Computed values

| crystal | system | theory | length of the shortest bond between Cr and a carboxyl O of the ligand [Å] | max r(Cr–O) for bound carboxyl O [Å] | shortest Cr–OH2 bond length [Å] | length of the longest chromium–water bond [Å] |
|---|---|---|---|---|---|---|
| [Cr(C2O4)(H2O)4]⁺ dissolved in water | octahedral, quartet, ligand bound by 2 carboxyl O; ligand, in any protonation state: oxalate | B3LYP-D4/C-PCM with no outer waters | 1.930 | 1.935 | 2.019 | 2.037 |